Calculated properties

1. MgZrPtPd [F$\bar{4}$3m, No. 216], (110) face, film 11.4 angstroms in thickness: PET-OMAD-S (machine-learned potential) surface energy per unit area 1.3 J m-2
2. La$_{5}$Ag$_{3}$ [P4/mmm, No. 123], (110) face, film 13.3 angstroms in thickness: vdW-DF2 (remark: doubtful: it includes the strain energy of another functional's geometry) surface energy per unit area 0.8 J m-2
3. ordered Cd$_{0.5}$Zn$_{0.5}$S [Cm, No. 8], (010) face, film 7.9 angstroms in thickness: PET-MAD-S 1.6 (machine-learned potential) surface energy per unit area 0.5 J m-2
4. Mg$_{2}$Y$_{3}$In [P4/mmm, No. 123], (110) face, film 8.0 angstroms in thickness: DFT (PBEsol) surface energy per unit area 1.1 J m-2
5. Ba$_{2}$IrO$_{4}$ [I4/mmm, No. 139], (100) face, film 4.0 angstroms in thickness: DFT (PBEsol) surface energy per unit area 0.8 J m-2
6. Au$_{3}$Sn$_{2}$Bi$_{2}$ [C2/m, No. 12], (110) face, film 4.0 angstroms in thickness: HSE06 hybrid DFT (remark: doubtful: it includes the strain energy of another functional's geometry) surface energy per unit area 0.4 J m-2
7. PtCu4 [I4/mmm], (110) surface, 3.9 Å film: SevenNet-l3i5 (machine-learned potential) surface energy per unit area 1.6 J m-2
8. BaAu3Si [R3m], (11-20) surface, 10.1 Å film: DFT-LDA (remark: doubtful: it includes the strain energy of another functional's geometry) surface energy per unit area 1.3 J m-2